Calculated properties

At the r2SCAN ΔSCF on r2SCAN+rVV10 geometries level, an I atom (bonded to Si of the surface) of reacted SiH2I2 (split into ClH2ISi (with Cl from the slab, with no bond to the surface) and I (on Si)) on Cl-terminated Si(100)-(2×1) (one Cl per dimer atom) (coverage 0.85 per nm²) (remark: not checked against measurements; other products may be lower) shows a chemical shift ΔEb of the iodine 3d5/2 binding energy relative to iodine bonded to silicon in SiH2I2 vapour of -1.64 eV, an initial-state part of BE(I 3d5/2) − BE(3d5/2 of Si-bonded I in SiH2I2 gas) of 0.32 eV and a final-state component ΔE_final of the I 3d5/2 shift from I bonded to Si in SiH2I2 gas of -1.96 eV.